We ran GGA-PBE on rhombohedral YKS₂ (No. 166) (with the lattice vectors of KBiS₂) (remark: without LO-TO splitting) and found that its ω_max(Γ) is 247 cm^-1. We ran SevenNet-l3i5 (machine-learned potential) on rhombohedral In₂AuPtGe₂ (No. 166) (remark: without LO-TO splitting) and found that its ω_max(Γ) is 142 cm^-1. When luzonite-type In₀.₇₅Ga₀.₂₅As (No. 215) is calculated with GGA-PBEsol (remark: doubtful; without LO-TO splitting), the ω_max(Γ) is 224 cm^-1. We ran PBE+D3(BJ) on tetragonal In₄P₂AsSb (No. 115) (-1.5% (001) biaxial strain) (remark: without LO-TO splitting) and found that its ω_max(Γ) is 314 cm^-1.